| Crystal | Symmetry | Method | Electron effective mass [m_e] |
|---|---|---|---|
| Mg4SSe2Te | R3m, #160 | GGA-PBEsol | 0.20 |